Computed values

- ZrSiO4 [I41/amd], Sb substituting for Si, 1 in 6: WC calculated maximum gap around the Fermi energy 2.536 eV, calculated E_LUMO − E_HOMO 0.000 eV; vs measured: undoped ZrSiO4 (body-centred tetragonal, I41/amd): band gap = 6.5 eV (approximate)
- orthorhombic Rb2KOCl [Cmcm], neutral V_{Rb} defect, 30-atom supercell, elemental reference states: SOGGA (remark: doubtful: it includes the strain energy of another functional's geometry) formation energy E_f 1.92 eV